Calculated properties

formula; symmetry; theory; result
monoclinic NiPd; C2/m, monoclinic; DFT (r2SCAN); "density 10.53 g/cm³; cohesive energy 4.34 eV/atom; states at Fermi level 0.74 per eV per atom"
orthorhombic Mn2TiO6; Pnnm, orthorhombic; hybrid DFT (HSE06); theoretical least direct gap 2.34 eV